First-principles data

crystal; case; method; remark; result
bare Pnma-NiSi(010) (b < a, c); "reaction MoO2Cl2 → MoO2Cl2* (between the inhibitors) at a full inhibitor layer of butanethiol (bound by BuSH → C4H9S* + H*; 4.4 per nm²), less one molecule per cell,, cell footprint 1.13 nm²"; r2SCAN+rVV10; "not checked against measurements; the reference layer relaxed to a lower form; the slab has a lower form; the top may be a constrained point on the way into the layer"; "transition-state energy referenced to the reactants at infinite separation -0.41 eV; activation barrier from the adsorbed state 0.27 eV"
clean W(110); "reaction C4H9S* + H2O → BuSH + OH* at a full inhibitor layer of butanethiol (bound by BuSH → C4H9S* + ½ H2; 6.1 per nm²), cell footprint 1.48 nm²"; r2SCAN+rVV10; -; "Bader charge on the reacting S atom in the transition state -0.34 e; Bader charge on the reacting O atom in the transition state -1.20 e; Bader charge on the reacting H atom in the transition state 0.31 e"
OH-terminated amorphous HfO₂ (6.7 OH nm⁻²); "reaction C6H9* + H2O → BuCCH + OH* at a full inhibitor layer of 1-hexyne (bound by BuCCH + OH* → C6H9* + H2O; 5.0 per nm²), cell footprint 1.19 nm²"; optB88-vdW//r2SCAN+rVV10; "r2SCAN+rVV10 missed its lab check on layers' densities and losses; one patch of a glass that a learned potential made; other bonds change too; the reference surface relaxed to a lower form"; "activation barrier from the adsorbed state 0.75 eV; transition-state energy referenced to the reactants at infinite separation -0.15 eV; reaction energy from the separated reactants to the adsorbed products -1.04 eV; net reaction energy with reactants and products at infinite separation -0.51 eV; ΔE_des (gaseous product) 0.53 eV"
clean TiN(100) surface; "(ethylcyclopentadienyl)(pyrrolyl)ruthenium adsorbed on a full inhibitor layer of bis(dimethylamino)dimethylsilane (bound by SiMe2(NMe2)2 → SiC4H12N* + C2H6N*; 1.1 per nm²), less one molecule per cell,, A = 1.78 nm², P = 10 Pa"; transition-state theory on optB88-vdW//r2SCAN+rVV10; "not checked against measurements; with estimated vibrations"; base-10 logarithm of the equilibrium fractional coverage of the intact adsorbate at 250 °C, without reactions 0.0
clean Ru(0001); "reaction [C8H17S]* + Hf(NMe2)4 → NMe2* + [C8H17S]Hf(NMe2)3 (Hf(NMe2)4 = tetrakis(dimethylamido)hafnium) at a full inhibitor layer of 1-octanethiol (bound by OctSH → C8H17S* + ½ H2; 5.7 per nm²), A = 1.57 nm², P = 10 Pa"; transition-state theory on r2SCAN+rVV10; "not checked against measurements; an inhibitor lifts off the surface, over an unknown barrier; from a constrained structure, not a true saddle; the final products' energy is unknown; with estimated vibrations"; "log10 of net reaction events per site per second at 150 °C, disregarding competing reactions -96.1; log10 of net reaction events per site per second at 250 °C, disregarding competing reactions -79.0; log10 of net reaction events per site per second at 350 °C, disregarding competing reactions -67.4"
bare W₂N(001) with the tetragonal β-Mo₂N structure; "HfCl4 adsorbed on a full inhibitor layer of (dimethylamino)trimethylsilane (bound by SiMe3(NMe2) → SiC5H14N* + ½ H2; 2.0 per nm²), less one molecule per cell,, cell footprint 1.46 nm²"; transition-state theory on rev-vdW-DF2//r2SCAN+rVV10; "not checked against measurements; its electronic state is in doubt; the slab has a lower form; with estimated vibrations"; "Arrhenius activation energy for molecular desorption (250 °C) 3.06 eV; lg(k_des/s⁻¹), molecular desorption, T = 150 °C -17.9; lg(k_des/s⁻¹), molecular desorption, T = 250 °C -10.9; lg(k_des/s⁻¹), molecular desorption, T = 350 °C -6.2"
a-SiO₂ (4.1 Si-CH₃/nm²); "reaction RuCp2 → Ru(C5H5)* + C5H5* (opening one of the surface's Si-O bonds; RuCp2 = bis(cyclopentadienyl)ruthenium), A = 1.45 nm², P = 10 Pa"; transition-state theory on HSE06-D3(BJ)//r2SCAN+rVV10; "r2SCAN+rVV10 missed its lab check on sticking probabilities; may include the release of crowding strain; one patch of a glass that a learned potential made; the product can fall back, so it assumes a further step that takes 1 s; the saddle may be that of another motion; the slab may have a lower form"; "log10 of net reaction events per site per second at 150 °C, disregarding competing reactions -57.7; log10 of net reaction events per site per second at 250 °C, disregarding competing reactions -49.1; log10 of net reaction events per site per second at 350 °C, disregarding competing reactions -43.2; log10 of net reaction events per site per second at 450 °C, disregarding competing reactions -39.0"
a-MoO₃ with 4.1 OH/nm² (Mo native oxide model); Mo(C6H6)2 adsorbed, cell footprint 1.46 nm²; transition-state theory on HSE06-D3(BJ)//r2SCAN+rVV10; "not checked against measurements; a structure isn't fully relaxed; one patch of a glass that a learned potential made"; "Arrhenius activation energy for molecular desorption (250 °C) 2.04 eV; lg(k_des/s⁻¹), molecular desorption, T = 150 °C -6.7; lg(k_des/s⁻¹), molecular desorption, T = 250 °C -2.1; lg(k_des/s⁻¹), molecular desorption, T = 350 °C 1.1; lg(k_des/s⁻¹), molecular desorption, T = 450 °C 3.3"
OH-terminated amorphous Al₂O₃ (7.2 OH nm⁻²); "reaction [C4H10O3P]* + Mo(PhEt)2 → [C4H10O3P]Mo(PhEt)* + PhEt (Mo(PhEt)2 = bis(ethylbenzene)molybdenum) at a full inhibitor layer of butylphosphonic acid (bound by BuPO3H2 + OH* → PC4H10O3* + H2O; 5.4 per nm²), less one molecule per cell,, A = 1.11 nm², P = 10 Pa"; transition-state theory on HSE06-D3(BJ)//r2SCAN+rVV10; "not checked against measurements; crowded by its periodic images; from a constrained structure, not a true saddle; one patch of a glass that a learned potential made; the products lie above the transition state; the reference layer relaxed to a lower form; the separated products may be too high; the slab has a lower form; with estimated vibrations"; log10 of net reaction events per site per second at 150 °C, disregarding competing reactions -22.9
hydroxylated hexagonal La2O3(0001), with 10.0 OH per nm²; "reaction O-H* + Ru(EtCp)2 → O-Ru(EtCp)* + EtCpH (Ru(EtCp)2 = bis(ethylcyclopentadienyl)ruthenium) at a full inhibitor layer of aniline (bound by aniline + OH* → C6H6N* + H2O; 3.3 per nm²), less one molecule per cell,, 1.20 nm² cell, gas at 10 Pa"; transition-state theory on ωB97M-V//r2SCAN+rVV10; "not checked against measurements; other bonds change too; the slab has a lower form; the surface has many forms, and lower ones may exist; with estimated vibrations"; "log10 of net reaction events per site per second at 150 °C, disregarding competing reactions -25.6; log10 of net reaction events per site per second at 250 °C, disregarding competing reactions -21.0; log10 of net reaction events per site per second at 350 °C, disregarding competing reactions -17.9"
clean CoSi₂(111) terminated by a Si-Co-Si trilayer; "reaction Hf(NMe2)4 → Hf(NMe2)3* + NMe2* (Hf(NMe2)4 = tetrakis(dimethylamido)hafnium) at a full inhibitor layer of butanethiol (bound by BuSH → C4H9S* + H*; 3.6 per nm²), A = 1.10 nm², P = 10 Pa"; transition-state theory on r2SCAN+rVV10; "not checked against measurements; a surface atom is drawn up, over an unknown barrier; from a constrained structure, not a true saddle; the final products' energy is unknown; with estimated vibrations"; "log10 of net reaction events per site per second at 150 °C, disregarding competing reactions -61.5; log10 of net reaction events per site per second at 250 °C, disregarding competing reactions -51.2; log10 of net reaction events per site per second at 350 °C, disregarding competing reactions -44.3"
bare β-Mo2N(001) versus amorphous HfO2 with 6.7 OH per nm²; initial uptake of tetrakis(dimethylamido)hafnium with no inhibitor, precursor at 10 Pa; transition-state theory on r2SCAN+rVV10 (no better than guessing on published processes); "this method missed its lab check on sticking probabilities; first steps on ideal surfaces, not a film's selectivity; one patch of a glass that a learned potential made; the slab has a lower form; this approach missed its lab check on selectivity; uptake on Mo2N(001) may be too high"; "log10(rate on Mo₂N(001) / rate on HfO₂) at 150 °C 0.0; log10(rate on Mo₂N(001) / rate on HfO₂) at 250 °C 0.0; log10(rate on Mo₂N(001) / rate on HfO₂) at 350 °C 0.0"
Cu₂O(100) with a bridging-OH density of 5.6 nm⁻² (copper native-oxide model), holding the O-MoO₂Br* left when MoO₂Br₂ reacts with O-H* and releases HBr; reaction MoO2Br* + H2 → MoHO2* + HBr, A = 1.43 nm², P = 10 Pa; transition-state theory on HSE06-D3(BJ)//r2SCAN+rVV10; not checked against measurements; "Arrhenius activation energy for reaction from the adsorbed state (250 °C) 1.43 eV; log10 of the surface reaction rate constant relative to the adsorbed state, k in s⁻¹, T = 250 °C -3.7; log10 of the reverse rate constant in s⁻¹ at 250 °C 8.4; Arrhenius activation energy for product desorption into the gas phase at 250 °C 0.31 eV; log10(k_des/s⁻¹) of the gaseous product at 250 °C 11.6; log10 γ (γ = reaction probability per collision) at 250 °C -16.3"
β-Si₃N₄(0001) with mixed OH/NH termination (6.0 and 6.0 groups per nm², respectively); reaction N-H* + Ru(C6H6)(chd) → N-Ru(chd)(C6H6·H)* (Ru(C6H6)(chd) = (benzene)(1,3-cyclohexadiene)ruthenium), cell footprint 1.50 nm²; rev-vdW-DF2//r2SCAN+rVV10; "not checked against measurements; other bonds change too; the path runs on past a lower product; the slab has a lower form"; reaction energy from the separated reactants to the adsorbed products 2.57 eV
non-crystalline Ta₂O₅ with 4.7 OH groups per square nanometre and Mo(=NtBu)2(NMe2) grafted onto O by dimethylamine elimination between Mo(=NtBu)2(NMe2)2 and a surface O-H group; reaction Mo(NtBu)2(NMe2)* + H2 → MoH(NtBu)(NHtBu)(NMe2)*, cell footprint 1.27 nm²; r2SCAN+rVV10; "one patch of a glass that a learned potential made; the reference surface relaxed to a lower form; the slab has a lower form"; "Bader charge on the reacting Mo atom in the transition state 2.30 e; Bader charge on the reacting N atom in the transition state -1.11 e"
amorphous WO3 with 4.1 OH per nm² (a model of tungsten's native oxide), carrying the product of O-H* + Ru(dmbd)(CO)3 → O-Ru(CO)3(dmbd·H)*; H2 adsorbed, cell footprint 1.46 nm²; transition-state theory on ωB97M-V//r2SCAN+rVV10; "not checked against measurements; one patch of a glass that a learned potential made"; "Arrhenius activation energy for molecular desorption (250 °C) 0.02 eV; lg(k_des/s⁻¹), molecular desorption, T = 150 °C 12.9; lg(k_des/s⁻¹), molecular desorption, T = 250 °C 12.9; lg(k_des/s⁻¹), molecular desorption, T = 350 °C 13.0; lg(k_des/s⁻¹), molecular desorption, T = 450 °C 13.0"